{"formula": "HfMoN2", "sg": "P4/mmm", "xc": "GGA-PBEsol", "lowest zone-center optical phonon frequency (negative if imaginary) [cm⁻¹]": -116.7}
{"formula": "Pd3IrPt2Ge3", "sg": "No. 6", "case": "+3% biaxial strain in the (010) plane, other dimensions held", "xc": "r2SCAN meta-GGA", "mean nearest-neighbor separation [Å]": 2.534, "min. Pd–1NN distance [Å]": 2.517, "maximum distance from Pd to its first-shell neighbors [Å]": 3.265}
{"formula": "BeCd2MgSe4", "sg": "No. 25", "xc": "PET-OMat-S (machine-learned potential)", "Hill-averaged shear modulus G_H [GPa]": 19.99, "Hill Young's modulus E_H [GPa]": 52.83}
{"formula": "BiSbSeTe2", "sg": "No. 11", "xc": "PBE+D3(BJ)", "bulk modulus K [GPa]": 36}
{"formula": "LiNiSiO4", "sg": "No. 74", "xc": "PBE+U", "max. atomic spin moment m_s [μB]": 1.220}
{"formula": "InGaAsSb", "sg": "No. 160", "xc": "GGA-PBE", "cell volume per atom [Å³ per atom]": 30}
{"formula": "hafnium dioxide", "sg": "No. 29", "xc": "GGA-PBEsol", "harmonic mean of the directional hole effective masses [m0]": 1.868}
{"formula": "GeBiGa3Te7", "sg": "No. 156", "case": "on the lattice of GeBiSb3Te7", "xc": "rVV10", "computed E_gap [eV]": 0.0}